Calculated properties

Crystal & Symmetry & Theory & Mean force constant of Sn by PBEsol [N/m] \\
\hline
TaNbSn & I4mm & PBEsol, harmonic & 162 \\